Compound  Space group  Functional  Bulk elastic modulus [GPa]
InPt2Sc  Fm-3m  r2SCAN  158
Cr2AlO5  C2/c  PBE  201